According to DFT-r2SCAN, Bi2OS2 in P4/nmm has an electronic permittivity of 13.56. At the DFT-r2SCAN level, KNa2B3O6 in Cc, No. 9 shows an electronic permittivity of 2.35, a lowest optical vibration of 72 cm⁻¹, a highest vibration at Γ, with the longitudinal shift of 1567 cm⁻¹ and a polar coupling factor 1/ε∞ − 1/ε0 of 0.287. According to DFT-r2SCAN, NbO2Cl (niobium dioxide chloride) in Pnma, No. 62 has an electronic permittivity of 3.96. As measured, ZnO (P63mc) has an electronic permittivity of 3.72 (2H). According to DFT-r2SCAN, wurtzite zinc oxide in P6_3mc, No. 186 has an electronic permittivity of 4.37, a lowest optical vibration at Γ of 92 cm⁻¹, a highest vibration at Γ, with the longitudinal shift of 567 cm⁻¹ and a mean frequency of the polar vibrations of 389 cm⁻¹. According to DFT-r2SCAN, K3VO4 (potassium orthovanadate) in I-42m, No. 121 has an electronic permittivity of 2.62, a lowest optical vibration at Γ of 16 cm⁻¹, a highest vibration at Γ, with the longitudinal shift of 867 cm⁻¹ and a mean frequency of the polar vibrations of 17 cm⁻¹. At the DFT-r2SCAN level, ferruccite (sodium fluoroborate) in Cmcm, No. 63 shows an electronic permittivity of 1.75, a lowest optical vibration of 41 cm⁻¹, a highest vibration at Γ, with the longitudinal shift of 1182 cm⁻¹ and a frequency of Na in step with its own copies of 179 cm⁻¹. As measured, KN3 (I4/mcm) has an electronic permittivity of 2.3. At the DFT-r2SCAN level, KN3 (potassium azide) in C2/m, No. 12 shows an electronic permittivity of 2.15, a lowest optical vibration at Γ of 122 cm⁻¹ and a highest vibration at Γ, with the longitudinal shift of 2227 cm⁻¹. According to DFT-r2SCAN, elpasolite K2LiScF6 in Fm-3m has an electronic permittivity of 2.15, a lowest optical vibration at Γ of 62 cm⁻¹, a highest vibration at Γ, with the longitudinal shift of 576 cm⁻¹ and a mean frequency of the polar vibrations of 164 cm⁻¹. According to DFT-r2SCAN, NaSi3BO8 in P-1, No. 2 has an electronic permittivity of 2.47. At the DFT-r2SCAN level, K7TaAs4 in Pmn2_1, No. 31 shows an electronic permittivity of 5.22. At the DFT-r2SCAN level, AgGaBr4 in I4_1/a, No. 88 shows an electronic permittivity of 3.59. At the DFT-r2SCAN level, Ca2CdAs2 in Cmc2_1, No. 36 shows an electronic permittivity of 9.19, a lowest optical vibration at Γ of 71 cm⁻¹, a highest vibration at Γ, with the longitudinal shift of 248 cm⁻¹ and a mean frequency of the polar vibrations of 138 cm⁻¹.